Computed values

hexagonal TiWAl (P-6m2, hexagonal), pressurized to 5 GPa by PET-OMat-S (machine-learned potential) -> atomic volume 15.6 Å³/atom